{"formula": "elementary step cyclo[CCH(O)CH2CH2CHCHCH2CH2]* + O* -> cyclo[CCH(O)CH2CH2CCHCH2CH2]* + OH* on the Ir(100) surface", "xc": "optB88-vdW//rev-vdW-DF2", "remark": "the same calculation in rev-vdW-DF2 missed its lab check", "barrier height from the separately adsorbed reactants [eV]": 1.35}
{"formula": "elementary step Rh(CH2CHCH2)(CO)2* + H* → Rh(CO)2* + CH3CHCH2* on Rh(100)", "xc": "RPBE//rev-vdW-DF2", "remark": "the saddle is only one stage's, and another may be higher; DFT didn't follow the whole path", "barrier height from the separately adsorbed reactants [eV]": 0.69}
{"formula": "the reaction Ru(C2H5)Cp(CO)2* + O* → Ru(C2H5)Cp(CO)* + CO2* on Ru(10-11)", "xc": "optB88-vdW//rev-vdW-DF2", "remark": "the same calculation in rev-vdW-DF2 missed its lab check; the saddle is only one stage's, and another may be higher; the barrier may be far too high, as the path may not begin at the reactant's lowest pose; DFT didn't follow the whole path", "barrier height from the separately adsorbed reactants [eV]": 1.51}